Relaxed structures from a DFT study of Sc in place of Al paired with a vacancy of N at the 180° domain wall on (21-30) in wurtzite AlN

They can include metastable forms and reference structures, such as a clean host or a free molecule. Learned potentials proposed many of the starting structures, and made any amorphous part.

The defect with the wall at one place (Al161N161Sc, charge +1), relaxed in r2SCAN+rVV10:
323
Lattice="14.9181 0 0 0 8.2116 0 -0.0002 2.931 27.5021" pbc="T T T"
N 2.648 0.24 0.377
N 7.62 0.24 0.377
N 12.591 0.24 0.378
Al 4.562 0.251 0.38
Al 9.534 0.251 0.381
Al 14.506 0.251 0.381
N 0.16 1.982 0.716
Al 2.075 1.97 0.716
N 5.133 1.983 0.715
Al 7.048 1.97 0.716
N 10.105 1.983 0.717
Al 12.019 1.97 0.717
N 2.644 5.526 1.398
Al 4.564 5.528 1.403
N 7.616 5.526 1.399
Al 9.536 5.528 1.405
N 12.588 5.525 1.4
Al 14.508 5.528 1.404
N 0.174 7.277 1.711
Al 2.06 7.271 1.699
N 5.147 7.277 1.711
Al 7.033 7.271 1.7
N 10.119 7.277 1.713
Al 12.005 7.271 1.701
N 2.658 2.588 2.389
Al 4.548 2.587 2.38
N 7.63 2.588 2.39
Al 9.52 2.587 2.383
N 12.602 2.588 2.391
Al 14.492 2.586 2.381
N 0.171 4.338 2.729
Al 2.063 4.344 2.717
N 5.145 4.339 2.728
Al 7.036 4.344 2.72
N 10.117 4.34 2.731
Al 12.007 4.344 2.72
N 2.653 7.864 3.4
Al 4.55 7.866 3.401
N 7.626 7.864 3.402
Al 9.521 7.866 3.404
N 12.598 7.864 3.403
Al 14.494 7.865 3.4
N 0.167 1.411 3.74
Al 2.065 1.41 3.734
N 5.14 1.412 3.74
Al 7.038 1.41 3.738
N 10.112 1.413 3.744
Al 12.009 1.41 3.739
N 2.654 4.928 4.418
Al 4.551 4.928 4.416
N 7.626 4.928 4.421
Al 9.522 4.928 4.419
N 12.598 4.927 4.422
Al 14.495 4.927 4.415
Al 2.066 6.688 4.744
Al 7.039 6.689 4.749
Al 12.01 6.688 4.749
N 0.167 6.686 4.752
N 5.14 6.688 4.753
N 10.112 6.688 4.758
N 2.654 1.997 5.431
Al 4.552 1.997 5.425
N 7.626 1.997 5.436
Al 9.523 1.997 5.431
N 12.598 1.996 5.438
Al 14.495 1.995 5.423
N 0.167 3.752 5.772
Al 2.065 3.754 5.762
N 5.14 3.755 5.772
Al 7.037 3.756 5.768
N 10.112 3.756 5.777
Al 12.008 3.755 5.768
N 2.653 7.274 6.445
Al 4.552 7.274 6.439
N 7.625 7.275 6.45
Al 9.521 7.275 6.446
Al 14.494 7.272 6.436
N 12.598 7.274 6.451
N 0.167 0.819 6.781
Al 2.066 0.821 6.771
N 5.139 0.822 6.784
Al 7.037 0.822 6.781
N 10.111 0.823 6.792
Al 12.006 0.821 6.781
N 2.652 4.34 7.463
Al 4.551 4.341 7.456
N 7.624 4.342 7.468
Al 9.52 4.342 7.463
N 12.598 4.34 7.47
Al 14.494 4.338 7.454
N 0.168 6.096 7.796
Al 2.066 6.098 7.786
N 5.138 6.101 7.8
Al 7.036 6.101 7.796
N 10.109 6.102 7.808
Al 12.004 6.099 7.795
N 2.653 1.409 8.47
Al 4.553 1.41 8.466
N 7.622 1.409 8.482
Al 9.519 1.41 8.477
N 12.597 1.407 8.486
Al 14.491 1.409 8.454
N 0.166 3.161 8.819
Al 2.066 3.165 8.804
N 5.136 3.168 8.818
Al 7.035 3.169 8.814
N 10.109 3.169 8.825
Al 12.003 3.167 8.815
N 2.652 6.685 9.489
Al 4.553 6.687 9.484
N 7.62 6.688 9.498
Al 9.516 6.688 9.494
N 12.598 6.686 9.498
Al 14.49 6.679 9.469
N 0.174 8.437 9.815
Al 2.073 8.444 9.802
N 5.132 8.447 9.829
Al 7.032 8.448 9.826
N 10.107 8.449 9.842
Al 11.999 8.443 9.825
N 2.647 3.749 10.507
Al 14.488 3.742 10.496
Al 4.55 3.754 10.501
N 7.62 3.756 10.514
Al 9.516 3.754 10.512
N 12.598 3.754 10.52
N 0.173 5.505 10.831
Al 2.073 5.505 10.824
N 5.131 5.514 10.847
Al 7.031 5.515 10.845
Al 11.997 5.515 10.842
N 10.106 5.516 10.858
N 2.648 9.043 11.504
Al 4.564 9.043 11.511
N 7.603 9.035 11.529
Al 9.5 9.036 11.526
N 12.611 9.029 11.535
Al 14.493 9.045 11.458
N 0.165 2.568 11.885
Al 2.071 2.591 11.866
N 5.129 2.587 11.865
Al 7.029 2.587 11.866
N 10.106 2.579 11.872
Al 11.999 2.587 11.874
N 2.65 6.089 12.53
Al 4.566 6.091 12.54
N 7.601 6.105 12.546
Al 9.499 6.103 12.546
N 12.607 6.117 12.544
Al 14.491 6.073 12.491
Al 2.165 7.848 12.825
N 5.1 7.867 12.886
Al 7.017 7.866 12.884
N 10.086 7.863 12.878
Al 11.967 7.864 12.874
N 2.653 3.181 13.553
Al 4.551 3.175 13.558
N 7.609 3.168 13.562
Al 9.508 3.173 13.564
N 12.593 3.179 13.563
Al 14.482 3.218 13.564
Al 2.068 4.936 13.906
N 5.129 4.931 13.904
Al 7.027 4.927 13.902
N 10.099 4.935 13.901
Al 11.992 4.934 13.907
N 0.165 4.989 13.897
Sc 14.593 8.432 14.521
N 2.556 8.451 14.56
Al 4.522 8.452 14.587
N 7.611 8.453 14.573
Al 9.509 8.451 14.587
N 12.539 8.451 14.566
Al 2.076 2.049 14.939
N 5.115 1.99 14.915
Al 7.019 1.994 14.924
N 10.098 2.001 14.917
Al 11.984 2.006 14.931
N 0.202 2.129 14.94
N 2.661 5.506 15.597
Al 4.548 5.518 15.611
N 7.614 5.519 15.593
Al 9.502 5.524 15.61
N 12.596 5.513 15.596
Al 14.478 5.499 15.643
N 5.094 7.279 15.91
Al 7.034 7.27 15.905
N 10.082 7.269 15.914
Al 11.996 7.26 15.912
N 0.184 7.202 16.005
Al 2.093 7.242 15.954
N 2.659 2.604 16.606
Al 4.571 2.616 16.606
N 7.6 2.597 16.591
Al 9.517 2.614 16.596
N 12.587 2.598 16.595
Al 14.498 2.632 16.628
N 5.132 4.349 16.937
Al 7.045 4.333 16.935
N 10.092 4.345 16.932
Al 12.004 4.329 16.937
N 0.161 4.345 16.962
Al 2.075 4.332 16.95
Al 0.278 7.874 17.748
N 2.195 7.875 17.706
Al 5.226 7.879 17.703
N 7.137 7.862 17.679
Al 10.194 7.879 17.697
N 12.112 7.861 17.682
Al 2.759 9.606 18.049
N 4.67 9.615 18.031
Al 7.709 9.594 18.032
N 9.625 9.611 18.023
Al 12.685 9.589 18.034
N 14.605 9.606 18.031
N 2.181 4.947 18.716
Al 5.234 4.943 18.726
N 7.152 4.939 18.707
Al 10.196 4.945 18.721
N 12.118 4.94 18.705
Al 0.261 4.95 18.741
Al 2.771 6.688 19.039
N 4.652 6.693 19.028
Al 7.729 6.686 19.018
N 9.615 6.694 19.022
Al 12.701 6.686 19.022
N 14.59 6.693 19.049
Al 0.271 10.217 19.71
N 2.163 10.219 19.707
Al 5.25 10.215 19.709
N 7.137 10.214 19.702
Al 10.214 10.213 19.699
N 12.106 10.213 19.698
Al 2.76 3.763 20.047
N 4.65 3.756 20.042
Al 7.731 3.759 20.039
N 9.621 3.755 20.039
Al 12.699 3.759 20.038
N 14.592 3.756 20.046
Al 0.27 7.284 20.743
N 2.167 7.283 20.723
Al 5.247 7.283 20.728
N 7.141 7.28 20.712
Al 10.214 7.282 20.723
N 12.11 7.28 20.713
Al 2.756 9.04 21.067
N 4.653 9.041 21.057
Al 7.73 9.037 21.061
N 9.626 9.04 21.053
Al 12.698 9.037 21.061
N 14.597 9.042 21.06
Al 0.268 4.344 21.745
N 2.165 4.346 21.735
Al 5.244 4.344 21.741
N 7.139 4.344 21.73
Al 10.215 4.343 21.738
N 12.111 4.343 21.73
Al 2.755 6.105 22.077
N 4.653 6.104 22.069
Al 7.728 6.104 22.07
N 9.625 6.103 22.066
Al 12.697 6.104 22.072
N 14.596 6.102 22.076
N 7.139 9.624 22.749
N 12.111 9.624 22.749
Al 0.266 9.625 22.758
N 2.166 9.626 22.753
Al 5.241 9.624 22.756
Al 10.213 9.624 22.753
Al 2.756 3.174 23.088
N 4.652 3.173 23.086
Al 7.729 3.172 23.085
N 9.625 3.172 23.085
Al 12.7 3.172 23.085
N 14.597 3.172 23.089
Al 0.268 6.69 23.77
N 2.166 6.689 23.766
Al 5.243 6.69 23.765
N 7.14 6.688 23.761
Al 10.214 6.69 23.763
N 12.111 6.688 23.762
Al 2.757 8.446 24.102
N 4.653 8.447 24.103
Al 7.73 8.445 24.1
N 9.626 8.447 24.102
Al 12.701 8.445 24.1
N 14.598 8.447 24.105
Al 0.27 3.756 24.787
N 2.162 3.762 24.778
Al 5.245 3.756 24.785
N 7.135 3.761 24.776
Al 10.216 3.756 24.784
N 12.107 3.761 24.776
Al 2.759 5.514 25.122
N 4.65 5.512 25.115
Al 7.732 5.514 25.119
N 9.622 5.512 25.114
Al 12.703 5.514 25.121
N 14.594 5.512 25.118
Al 0.273 9.041 25.804
N 2.16 9.035 25.794
Al 5.248 9.041 25.802
N 7.134 9.034 25.793
Al 10.219 9.04 25.802
N 12.105 9.034 25.793
Al 2.744 10.784 26.099
N 4.664 10.786 26.106
Al 7.717 10.783 26.099
N 9.636 10.786 26.106
Al 12.688 10.783 26.099
N 14.608 10.786 26.108
Al 0.259 6.13 26.788
N 2.174 6.118 26.79
Al 5.233 6.131 26.786
N 7.148 6.118 26.788
Al 10.204 6.13 26.786
N 12.119 6.117 26.79
Al 2.746 7.849 27.122
Al 7.719 7.849 27.122
Al 12.69 7.849 27.123
N 4.661 7.86 27.128
N 9.633 7.861 27.128
N 14.605 7.86 27.129
